First-principles data

At the PET-OMAD-S+D3(BJ) (machine-learned potential) level, Sb2S3 in R-3m (remark: without LO-TO splitting) shows a highest optical phonon frequency at Γ of 293 cm⁻¹.
At the GGA-PBEsol level, trigonal MgCd2ZnO4 in No. 156 shows a ΔE_f of -1.5 eV/atom.
According to GGA-PBEsol, trigonal YGa2Al3N6 in No. 156 ((11-20) in-plane biaxial strain of +1%) has an effective mass of electrons of 0.22 m₀.
At the GGA-PBEsol level, orthorhombic Cu6AlSn in No. 25 shows a length of lattice vector a of 4.234 Å, a unit cell dimension b of 5.312 Å, a length of lattice vector c of 4.587 Å, a crystal density of 8.483 g cm⁻³ and a nearest-neighbor distance averaged over all atoms of 2.557 Å.
According to GGA-PBEsol, InGa2P3 in R3 has an effective mass of electrons of 0.12 m₀.
At the GGA-PBEsol level, orthorhombic Al4PAs3 in No. 38 ((001) in-plane biaxial strain of +0.75%) shows a strain energy E_s of 0.852 meV/atom and an average in-plane stress (tensile positive) of 0.826 GPa.
At the GFN1-xTB (tight binding) level, InGa3Al2P2As4 in P1 (+2% uniaxial strain along [100]) shows a volume of 23 Å3/atom.
According to PBE0, CuAu-ordered Ga2AsP (in the Al2AsP lattice) has a calculated E_g^dir of 2.426 eV. Measurements on GaP0.5As0.5 (alloy, F-43m) find a smallest direct gap of 2.04 eV (polycrystal, 1e+17 carriers per cm³, 300 K, electroreflectance).
According to GGA-PBEsol, a sheet of FeSe (-2% biaxial strain in its plane) (remark: doubtful; without LO-TO splitting) has a highest optical phonon frequency at Γ of 363 cm⁻¹.
At the GGA-PBE level, Ca2BiTaO6 in P4/mmm shows a DOS within ~0.2 eV of E_F of 0.100 states/eV per atom.
At the GGA-PBE level, Mg2GeSiN4 in Pc (+1.5% uniaxial strain along [010]) shows a hole effective mass m_h* harmonically averaged over directions of 1.701 m₀, a strain energy E_s of 1.764 meV/atom and a uniaxial tensile stress (negative in compression) of 3.392 GPa.
According to GGA-PBEsol, tetragonal La2CoGeO6 in No. 123 has a volume of 11 Å3/atom.